Simulation summary

| Crystal | Method | Remark | Result |
|---|---|---|---|
| Ga-doped Ge (10^20.04 cm⁻³) grown at 700 °C | HSE with exchange set by host (25% Si, 33% Ge) | - | log10 of the hole concentration in cm⁻³ 20.04; log10 of the solubility limit in cm⁻³ 20.56; supersaturation of the dopant -0.324 eV |
| Al-doped 4H-SiC (N_Al = 10^18.6 cm⁻³, T_growth = 1800 °C, anion share = 0.8) | VASP (PBEsol with hybrid band edges) | - | log10 of the hole concentration in cm⁻³ 16.31; log10 of the compensating charge concentration in cm⁻³ 14.7; log10 of the solubility limit in cm⁻³ 19.77; supersaturation of the dopant -0.853 eV |
| silicon grown at 1200 °C with gallium and tin doping concentrations of 10^19.5 and 10^20 cm⁻³ | HSE with exchange set by host (25% Si, 33% Ge) | - | log10 of the hole concentration in cm⁻³ 19.50; log10 of the solubility limit in cm⁻³ 20.06; supersaturation of the dopant -0.115 eV |
| MgTe incorporating 50% ZnTe and 10^18.5 lithium atoms per cm³, grown at 1000 °C with anion share 1 under a hydrogen pressure of 10^−1 bar and subsequently heat-treated at 500 °C | Our DFT code (r2SCAN) | - | log10 of the hole concentration in cm⁻³ 18.45; log10 of the solubility limit in cm⁻³ 20.90; supersaturation of the dopant -0.838 eV |
| GaP grown at 1000 °C (anion share 0.72) with Zn at a doping level of 10^19.85 cm⁻³ | Our DFT code (r2SCAN) | - | log10 of the hole concentration in cm⁻³ 19.85; acceptor depth 0.0431 eV; supersaturation of the dopant -0.166 eV |
| ZnTe grown at 1000 °C (anion share 0.31) with P at a doping level of 10^19.45 cm⁻³ | VASP (PBEsol) | - | log10 of the hole concentration in cm⁻³ 19.46; log10 of the compensating charge concentration in cm⁻³ 14.64; supersaturation of the dopant -0.453 eV |
| GaAs grown at 480 °C (anion share 0.8) with Zn at a doping level of 10^19.4 cm⁻³ | Our DFT code (r2SCAN) | - | log10 of the hole concentration in cm⁻³ 19.40; acceptor depth 0.0222 eV; log10 of the solubility limit in cm⁻³ 20.12; supersaturation of the dopant -0.253 eV |
| WSe2 grown at 950 °C (anion share 0.3) with Ta at a doping level of 10^20.6 cm⁻³ | VASP (PBEsol) | - | log10 of the hole concentration in cm⁻³ 20.60; acceptor depth 0.0789 eV; supersaturation of the dopant -0.342 eV |
| oxygen-doped CuI with a dopant concentration of 10^17 cm⁻³, grown at 350 °C with anion share 0.4 and a hydrogen partial pressure of 10^0 bar | VASP (PBEsol with hybrid band edges) | hydrogen from H2 or its compound with the anion, whichever gives it the lower chemical potential | log10 of the hole concentration in cm⁻³ 18.59; log10 of the compensating charge concentration in cm⁻³ 18.46; log10 of the solubility limit in cm⁻³ 18.65; supersaturation of the dopant -0.240 eV |
| Ge with 50% Si, doped with 10^19.5 cm⁻³ Ga, grown at 900 °C | Our DFT code (r2SCAN) | - | log10 of the hole concentration in cm⁻³ 19.50; supersaturation of the dopant -0.549 eV |
| WS2 grown at 700 °C (anion share 0.1) with Ta at a doping level of 10^18 cm⁻³ | VASP (PBEsol with hybrid band edges) | - | log10 of the hole concentration in cm⁻³ 16.84; acceptor depth 0.203 eV; log10 of the solubility limit in cm⁻³ 20.47; supersaturation of the dopant -0.908 eV |
| GaAs doped to 10^19.5 cm⁻³ with zinc, grown at 750 °C in 10^−1 bar of hydrogen with the anion chemical potential a fraction 0.6 of the way from the anion-poor to the anion-rich limit, and subsequently annealed at 400 °C | Our DFT code (r2SCAN) | - | log10 of the hole concentration in cm⁻³ 19.50; supersaturation of the dopant -0.530 eV |
| Ga-doped Si (10^20.07 cm⁻³) grown at 800 °C | Our DFT code (r2SCAN) | - | log10 of the hole concentration in cm⁻³ 20.07; acceptor depth 0.0398 eV; supersaturation of the dopant 0.0758 eV |
| ZnSe, doped with 10^15.87 cm⁻³ N, grown at 1000 °C with anion share 1 | VASP (PBEsol) | - | log10 of the hole concentration in cm⁻³ 18.28; acceptor depth 0.0820 eV; log10 of the compensating charge concentration in cm⁻³ 15.9; supersaturation of the dopant 0.389 eV |
| SnS–50% SnSe solid solution with 10^18.6 cm⁻³ Tl doping, grown at 300 °C (anion share 1) | VASP (PBEsol with hybrid band edges) | - | log10 of the hole concentration in cm⁻³ 18.62; acceptor depth 0.00151 eV; log10 of the solubility limit in cm⁻³ 19.99; supersaturation of the dopant -0.352 eV |
| SnSe grown at 500 °C (anion share 1) with Li at a doping level of 10^19.9 cm⁻³ | VASP (PBEsol) | - | log10 of the hole concentration in cm⁻³ 20.19; log10 of the compensating charge concentration in cm⁻³ 14.55 |